Q: What does transition-state theory on r²SCAN+rVV10 give for the reaction CoCp(CO)2 → Co(C5H5)(CO)* + CO (CoCp(CO)2 = dicarbonyl(cyclopentadienyl)cobalt) on non-crystalline Al$_{2}$O$_{3}$ with 7.2 surface OH groups per square nanometer (lateral cell area 1.11 nm², under 10 Pa of gas) (remark: this method missed its lab check on sticking probabilities; includes a surface proton's move; one patch of a glass that a learned potential made; the slab has a lower form; with estimated vibrations)?
A: The log₁₀ of the net reaction rate per surface site (s⁻¹) at 150 °C, side reactions ignored is -8.9, the log₁₀ of the net reaction rate per surface site (s⁻¹) at 250 °C, side reactions ignored is -7.2, the log₁₀ of the net reaction rate per surface site (s⁻¹) at 350 °C, side reactions ignored is -6.1 and the log₁₀ of the net reaction rate per surface site (s⁻¹) at 450 °C, side reactions ignored is -5.2.

Q: What does transition-state theory on HSE06-D3(BJ)//r²SCAN+rVV10 give for the reaction O-H* + Ru(PhEt)(Et-chd) → O-Ru(PhEt)(Et-chd·H)* (Ru(PhEt)(Et-chd) = (1-ethyl-1,4-cyclohexadiene)(ethylbenzene)ruthenium) at a full inhibitor layer of trimethoxy(propyl)silane (bound by Si(nPr)(OMe)3 + H* → SiC5H13O2* + CH4O; 2.8 per nm²) on non-crystalline SiO$_{2}$ with 4.1 surface OH groups per square nanometer (lateral cell area 1.45 nm², under 10 Pa of gas) (remark: not checked against measurements; a structure isn't fully relaxed; crowded by its periodic images; from a constrained structure, not a true saddle; one patch of a glass that a learned potential made; the final products' energy is unknown; the slab has a lower form; with estimated vibrations)?
A: The log₁₀ of the net reaction rate per surface site (s⁻¹) at 150 °C, side reactions ignored is -71.2, the log₁₀ of the net reaction rate per surface site (s⁻¹) at 250 °C, side reactions ignored is -58.0 and the log₁₀ of the net reaction rate per surface site (s⁻¹) at 350 °C, side reactions ignored is -49.1.

Q: What does transition-state theory on HSE06-D3(BJ)//r²SCAN+rVV10 give for the reaction N-H* + Ru(tmm)(CO)3 → N-Ru(CO)3(tmm·H)* (Ru(tmm)(CO)3 = tricarbonyl(trimethylenemethane)ruthenium) at a full inhibitor layer of butylamine (bound by BuNH2 → C4H11N*; 1.7 per nm²) on amorphous Si$_{3}$N$_{4}$ with 4.3 NH$_{2}$ and 4.3 NH per 100 Å² of surface (lateral cell area 1.16 nm², under 10 Pa of gas) (remark: not checked against measurements; a higher saddle may lie on the way; an unconfirmed saddle; its edge-sharing tetrahedra may be unusually reactive; one patch of a glass that a learned potential made; other bonds change too; the product can fall back, so it assumes a further step that takes 1 s; the slab has a lower form; with estimated vibrations)?
A: The log₁₀ of the net reaction rate per surface site (s⁻¹) at 150 °C, side reactions ignored is -9.4, the log₁₀ of the net reaction rate per surface site (s⁻¹) at 250 °C, side reactions ignored is -7.9 and the log₁₀ of the net reaction rate per surface site (s⁻¹) at 350 °C, side reactions ignored is -7.5.

Task: estimate the transition-state theory on rev-vdW-DF2//r²SCAN+rVV10 result for the reaction Ru(tmm)(CO)3 → Ru(tmm)(CO)2* + CO* (Ru(tmm)(CO)3 = tricarbonyl(trimethylenemethane)ruthenium) at a full inhibitor layer of pivalic acid (bound by tBuCOOH → C5H9O2* + ½ H2; 3.9 per nm²) on bare TiN(100) (1.78 nm² cell, gas at 10 Pa) (remark: not checked against measurements; from a constrained structure, not a true saddle; its electronic state is in doubt; the final products' energy is unknown; the reference layer relaxed to a lower form; with estimated vibrations).
Answer: log₁₀ of the net reaction rate per surface site (s⁻¹) at 150 °C, side reactions ignored -72.3, log₁₀ of the net reaction rate per surface site (s⁻¹) at 250 °C, side reactions ignored -59.0 and log₁₀ of the net reaction rate per surface site (s⁻¹) at 350 °C, side reactions ignored -49.9

Task: estimate the transition-state theory on r²SCAN+rVV10 result for the reaction [C2F3O2]* + HfCp(NMe2)3 → NMe2* + [C2F3O2]Hf(C5H5)(NMe2)2* (HfCp(NMe2)3 = (cyclopentadienyl)tris(dimethylamido)hafnium) at a full inhibitor layer of CF3COOH (bound by CF3COOH + OH* → C2O2F3* + H2O; 4.2 per nm²) on non-crystalline HfO$_{2}$ with 6.7 surface OH groups per square nanometer (lateral cell area 1.19 nm², under 10 Pa of gas) (remark: not checked against measurements; an unconfirmed saddle; one patch of a glass that a learned potential made; the product can fall back, so it assumes a further step that takes 1 s; with estimated vibrations).
Answer: log₁₀ of the net reaction rate per surface site (s⁻¹) at 150 °C, side reactions ignored -15.1, log₁₀ of the net reaction rate per surface site (s⁻¹) at 250 °C, side reactions ignored -15.6 and log₁₀ of the net reaction rate per surface site (s⁻¹) at 350 °C, side reactions ignored -15.9

Q: What does transition-state theory on ωB97M-V//r²SCAN+rVV10 give for the reaction O-H* + HfCl4 → O-HfCl3* + HCl at a full inhibitor layer of trimethoxy(propyl)silane (bound by Si(nPr)(OMe)3 + H* → SiC5H13O2* + CH4O; 1.6 per nm²), less one molecule per cell, on amorphous Ta2O5 with 4.7 OH per nm² (1.27 nm² cell, gas at 10 Pa) (remark: not checked against measurements; one patch of a glass that a learned potential made; the slab has a lower form; with estimated vibrations)?
A: The log₁₀ of the net reaction rate per surface site (s⁻¹) at 150 °C, side reactions ignored is 4.1, the log₁₀ of the net reaction rate per surface site (s⁻¹) at 250 °C, side reactions ignored is 4.1 and the log₁₀ of the net reaction rate per surface site (s⁻¹) at 350 °C, side reactions ignored is 4.1.

Q: What does transition-state theory on rev-vdW-DF2//r²SCAN+rVV10 give for the reaction [CHO2]* + Ru(EtCp)2 → EtCp* + [CHO2]Ru(EtCp)* (Ru(EtCp)2 = bis(ethylcyclopentadienyl)ruthenium) at a full inhibitor layer of HCOOH (bound by HCOOH → CHO2* + ½ H2; 7.6 per nm²) on bare Ru(0001) surface (lateral cell area 1.57 nm², under 10 Pa of gas) (remark: not checked against measurements; from a constrained structure, not a true saddle; its electronic state is in doubt; the final products' energy is unknown; with estimated vibrations)?
A: The log₁₀ of the net reaction rate per surface site (s⁻¹) at 150 °C, side reactions ignored is -51.1, the log₁₀ of the net reaction rate per surface site (s⁻¹) at 250 °C, side reactions ignored is -41.7 and the log₁₀ of the net reaction rate per surface site (s⁻¹) at 350 °C, side reactions ignored is -35.2.

Task: estimate the transition-state theory on rev-vdW-DF2//r²SCAN+rVV10 result for the reaction SiH3(NiPr2) → SiH2(NiPr2)* + H* (SiH3(NiPr2) = (diisopropylamino)silane) at a full inhibitor layer of aniline (bound by aniline → C6H6N* + ½ H2; 2.6 per nm²), less one molecule per cell, on bare Mo(110) surface (lateral cell area 1.54 nm², under 10 Pa of gas) (remark: not checked against measurements; from a constrained structure, not a true saddle; other bonds change too; the true top may be higher; with estimated vibrations).
Answer: log₁₀ of the net reaction rate per surface site (s⁻¹) at 150 °C, side reactions ignored 4.3, log₁₀ of the net reaction rate per surface site (s⁻¹) at 250 °C, side reactions ignored 4.3 and log₁₀ of the net reaction rate per surface site (s⁻¹) at 350 °C, side reactions ignored 4.3

Task: estimate the transition-state theory on ωB97M-V//r²SCAN+rVV10 result for the reaction Si-H* + SiMe3(NMe2) → Si-SiMe3* + HNMe2 (SiMe3(NMe2) = (dimethylamino)trimethylsilane) on Si$_{0.5}$Ge$_{0.5}$(100)(2×1) at 1 ML H coverage (one H on each dimer atom) (lateral cell area 1.22 nm², under 10 Pa of gas) (remark: r2SCAN+rVV10 missed its lab check on sticking probabilities; one random arrangement of the alloy; with estimated vibrations).
Answer: log₁₀ of the net reaction rate per surface site (s⁻¹) at 150 °C, side reactions ignored -13.3, log₁₀ of the net reaction rate per surface site (s⁻¹) at 250 °C, side reactions ignored -11.1, log₁₀ of the net reaction rate per surface site (s⁻¹) at 350 °C, side reactions ignored -9.6 and log₁₀ of the net reaction rate per surface site (s⁻¹) at 450 °C, side reactions ignored -8.5

Task: estimate the transition-state theory on rev-vdW-DF2//r²SCAN+rVV10 result for the reaction CoCp2 → C10H9Co* + H* (by C-H scission; CoCp2 = bis(cyclopentadienyl)cobalt) on bare W(110) surface (lateral cell area 1.13 nm², under 10 Pa of gas) (remark: this method missed its lab check on sticking probabilities; assumes that the H is carried off; the adsorbed molecule has a nearly broken bond).
Answer: log₁₀ of the net reaction rate per surface site (s⁻¹) at 150 °C, side reactions ignored -2.1, log₁₀ of the net reaction rate per surface site (s⁻¹) at 250 °C, side reactions ignored 1.0, log₁₀ of the net reaction rate per surface site (s⁻¹) at 350 °C, side reactions ignored 3.0 and log₁₀ of the net reaction rate per surface site (s⁻¹) at 450 °C, side reactions ignored 4.0

Q: What does transition-state theory on HSE06-D3(BJ)//r²SCAN+rVV10 give for the reaction O-H* + HfCl4 → O-HfCl3* + HCl at a full inhibitor layer of pyridine (bound by pyridine + H* → C5H6N*; 1.4 per nm²) on amorphous TiO2 with 4.1 OH per nm² (1.46 nm² cell, gas at 10 Pa) (remark: not checked against measurements; from a constrained structure, not a true saddle; includes a rearrangement of the surface; one patch of a glass that a learned potential made; the reference layer relaxed to a lower form; with estimated vibrations)?
A: The log₁₀ of the net reaction rate per surface site (s⁻¹) at 150 °C, side reactions ignored is 2.9, the log₁₀ of the net reaction rate per surface site (s⁻¹) at 250 °C, side reactions ignored is 4.1 and the log₁₀ of the net reaction rate per surface site (s⁻¹) at 350 °C, side reactions ignored is 4.1.